DFT results

With WC, we obtain for cubic tricesium hexafluoroscandate (Cs₃ScF₆) [Fm3̄m] (remark: doubtful: it includes the strain energy of another functional's geometry) a formation energy from the elements of -3.27 eV/atom.